Computed values

With r²SCAN+U, we obtain for SmCoO3 (space group Pnma) a mean Bader charge on samarium atoms of 2.21 e, a mean Bader charge on cobalt atoms of 1.51 e and a mean Bader charge on oxygen atoms of -1.24 e.